{"compound": "B2Al3P4As", "space_group": "R3m, rhombohedral", "method": "PBEsol", "remark": "without LO-TO splitting", "maximum zone-center phonon frequency (no LO-TO splitting) [cm^-1]": 707}